At the r²SCAN+rVV10 level, Ga2TaTe5 [P21/m] shows a magnetic moment of 0.00 μB/atom.

At the r²SCAN+rVV10 level, Bi$_2$Se$_3$ [#11] shows a magnetic moment of 0.00 μB/atom.

At the DFT-HSE06 level, IrMgPb$_2$O$_6$ [#12] (remark: the magnetic order is undecided) shows a magnetic moment of 0.00 μB/atom.

According to r²SCAN+rVV10, Sn$_3$AlInN$_4$ [#1] has a magnetic moment of 0.00 μB/atom.

According to DFT-r2SCAN, TiU$_2$C$_2$ [#64] has a magnetic moment of 0.00 μB/atom.

At the r²SCAN+rVV10 level, Bi$_2$AgSbO$_6$ [#2] shows a magnetic moment of 0.00 μB/atom.

At the r²SCAN+rVV10 level, Cs2CdSe3 [Cc] shows a magnetic moment of 0.00 μB/atom.

According to r²SCAN+U, CoPdZrO6 [Pca21] (remark: the magnetic order is undecided) has a magnetic moment of 0.11 μB/atom.

At the DFT-r2SCAN level, Ir4Ge3 [C2/m] shows a magnetic moment of 0.00 μB/atom.

According to DFT-r2SCAN, GaBi$_3$Se$_6$ [#62] has a magnetic moment of 0.00 μB/atom.

According to DFT-r2SCAN, ZrVZn [P4/nmm] has a magnetic moment of 0.00 μB/atom.

At the r²SCAN+U level, V$_7$Fe$_8$O$_{24}$ [#1] shows a magnetic moment of 0.74 μB/atom.

According to r²SCAN+U, Mn$_2$KF$_7$ [#64] has a magnetic moment of 0.00 μB/atom.

According to DFT-r2SCAN, BaTiO [P-1] has a magnetic moment of 0.00 μB/atom.

According to DFT-r2SCAN, Zr3Os3Si2B [P-62m] has a magnetic moment of 0.00 μB/atom.

At the r²SCAN+rVV10 level, Be$_2$Zn$_2$MgTe$_5$ [#5] shows a magnetic moment of 0.00 μB/atom.